DFT results

At the harmonic transition-state theory on r²SCAN+rVV10//rev-vdW-DF2 level, Al(C2H5)2* + CuCl* → Al(C2H5)2Cl* + Cu* over the Al/Cu-terminated (101) face of theta-CuAl2 (remark: the same calculation in rev-vdW-DF2 missed its lab check on barriers; the saddle is only one stage's, and another may be higher; DFT didn't follow the whole path) shows a 200 °C forward rate constant per site at unit coverages, log10(k/s⁻¹) of 11.6, a 300 °C forward rate constant per site at unit coverages, log10(k/s⁻¹) of 11.6, a 400 °C forward rate constant per site at unit coverages, log10(k/s⁻¹) of 11.7 and a log10 k_b (s⁻¹ per site, unit coverages) at 300 °C of 9.3. At the r²SCAN level, H at an interstitial site in a-SnO2 (average over sites) (remark: a learned potential made the glass; not checked against measurements) shows a lowest barrier for a single proton hop to another O in the +1 charge state of 0.59 eV. At the HSE06 level, Y_Hf-Ta_Hf in ferroelectric orthorhombic HfO2 (charge -1, spin 1/2, about C1 symmetry, nucleus: Hf with 7 O at 2.04 to 2.23 Å, 3.45 Å from the atom with the most spin) (remark: the electron may be partly the host's own) shows a spin-up minus spin-down electron count in the atom's Voronoi cell of 0.005 electrons and a d-projected spin magnetization within the atom's PAW sphere of 0.005 electrons. According to DD-RSH-CAM, Ca_Ge in α-GeSe has a nearest-neighbour Ca–Se distance, charge state 0 of 2.88 angstrom and an off-center distance of the Ca dopant, charge state 0 of 0.48 angstrom. At the r²SCAN level, H_i point defect near the interface of a-La2O3 on a-HfO2 (in a-La2O3 5.3 Å from interface 2, nearest neighbours 1 La + 1 O when q = +1, 3 La when q = -1, E_F set at the a-La2O3 valence-band edge, reference H2 molecules) (remark: one site in one model; includes a wider rearrangement of the stack; not checked against measurements) shows an E_f (q = -1) of 2.12 eV. According to r²SCAN-D4//ωB97X-D3(BJ), the gas-phase dissociative electron attachment e⁻ + SbCl2(NEtMe) → SbCl(NEtMe)⁻ + Cl (remark: not checked against measurements) has a thermochemical threshold E_th(0 K) of 2.08 eV. At the transition-state theory on HSE06-D3(BJ)//r²SCAN+rVV10 level, the reaction TiCl4 → TiCl3* + Cl* (dissociative adsorption) on clean InAs(110) (1.57 nm² surface cell) (remark: r2SCAN+rVV10 missed its lab check on barriers) shows a log10 of the surface reaction rate constant in s⁻¹, starting from the adsorbed state, at 100 °C of 10.1, a log10 of the surface reaction rate constant in s⁻¹, starting from the adsorbed state, at 200 °C of 10.6, a log10 of the surface reaction rate constant in s⁻¹, starting from the adsorbed state, at 300 °C of 11.0 and a log10 of the surface reaction rate constant in s⁻¹, starting from the adsorbed state, at 400 °C of 11.3. According to RPBE on r²SCAN+rVV10 geometries, a short-circuited Pt(001)/PbTiO3(001)/Pt(001) capacitor with a tetragonal P4mm film (17 cation layers with PbO termination, fcc Pt coherently strained to the film in-plane, ideal abrupt interfaces, single domain, full Ba substitution of the outermost cation plane at the top interface, polarization directed away from the bottom interface) (remark: not checked against measurements; carriers spilled into the film in r2SCAN+rVV10, so barriers and fields reflect a pinned band edge, not the interface) has an n-type Schottky barrier shift at the top interface with respect to the stoichiometric case of -0.87 eV. At the rev-vdW-DF2 level, an ordered monolayer of the sulfonic acid C6H6O3S (R-SO3H → RSO3* + H*, R = phenyl, H* on a surface anion) on clean alpha-Al2O3 (1-102) (surface density 2.74 molecules per nm², 2 in each cell) (remark: this kind of calculation missed its lab check; such changes were mostly too negative) shows a Φ_coated − Φ_uncoated (step in E_vac at zero band bending) of -0.82 eV. According to r²SCAN-D4/SMD//B3LYP-D4, the cleavage of the Ti-N bond by aqueous Cl⁻ in the Ti(OH)3-NHTi(OH)3 cluster model of an oxidized Ti nitride surface (3 extra explicit H2O, [etchant] = 1 M, incoming ligand coordinates to the metal first) (remark: this method missed its lab check; the metal has fewer neighbors than in many solids, so may react far more easily than its film; the metal may hold too few waters; ωB97M-V's barriers on metals are below measured ones; forms with a further bridge, which can be much lower, were left out) has an activation free energy at 25 °C (largest rise from the reactants or any earlier minimum) of 22.0 kJ mol⁻¹ and a common logarithm of the transition-state theory (TST) rate per bond per second in 1 molar etchant at 25 °C of 8.9. According to r²SCAN+rVV10, the removal of one surface atom as SiF4(g) on β-Si3N4(10-10) bearing 4.5 NH2 and 4.5 NH per nm², following the adsorption of 6.0 HF per nm² (1.32 nm² surface cell) (remark: not checked against measurements; an upper bound) has a removal energy at the easiest site found, with any ligands taken from the surface of 3.17 eV. According to r²SCAN+rVV10//rev-vdW-DF2, the sublimation 1/2 Hf2(C6H15NSi)2(NMe2)4(s) → HfC10H27N3Si(g) (C6H15NSi has SMILES CC[Si]([N-2])(CC)CC) (molecular solid in P21/c, primitive cell of 2 formula units, assumed to pack like the corresponding titanium compound) (remark: the same calculation in rev-vdW-DF2 missed its lab check on differences between like compounds) has a static sublimation energy without vibrational contributions of 362.5 kJ mol⁻¹ and a molar enthalpy of sublimation at T = 298 K of 360.2 kJ mol⁻¹. According to GGA-PBEsol, the band of the Al-O stretch of O bonded to Al and two Zn (mixed with the skeletal bend at Zn bonded to four O; one mode per cell) at the reacting site before the step O-H* + O-AlCl2* → (O)2AlCl* + HCl (earlier: AlCl3 monomer binds at O-H and loses Cl as HCl) on amorphous InGaZnO4 with 6.9 OH per nm² (1.2 nm² cell) (remark: such values missed their lab check in r2SCAN+rVV10; one small patch, and a learned potential made the glass; other bonds also changed, which the equation doesn't show) has a harmonic vibrational frequency of 814 cm-1. According to r²SCAN, BAs (F-43m) with 3.12% of the As atoms replaced by Si (1.1×10²¹ cm⁻³) (neutral dopants arranged periodically, fixed undoped r2SCAN cell, without spin-orbit interaction) (remark: the same calculation in HSE06 missed its lab check) has an optical effective mass of holes m*_opt of 0.353 m0 and an ω_p (unscreened) of 2.11 eV. According to r²SCAN+rVV10//rev-vdW-DF2, adsorbed Si2H6 on Si-terminated Mo3Si(110) carrying 7.4 pre-adsorbed Br per nm² (surface cell area 1.35 nm²) (remark: the same calculation in rev-vdW-DF2 missed its lab check on clean surfaces) has a ΔE_ads (negative for stable adsorption) of -0.32 eV. According to r²SCAN+rVV10, a C atom (in a molecule with no bond to the surface; bonded to 3 H and C; one of 2 alike) of intact adsorbed ZnEt2 on α-cristobalite SiO2(101) slab terminated by 2.4 Me3SiO and 2.4 OH groups per nm² of surface (θ = 0.61 nm⁻²) (remark: one of several forms of this termination) has a smallest bond length d(C–H) of 1.09 angstrom, a largest bonded C–H distance of 1.10 angstrom, a bond length d(C-C) of 1.53 angstrom and a perpendicular height above the outermost heavy atom of the adsorbate-free substrate of -1.3 angstrom.